DFT results

rhombohedral CsNdTe₂ [R3̄m, No. 166]
functional: HSE06 hybrid DFT
remark: 4f levels left out
calculated VBM–CBM gap: 1.87 eV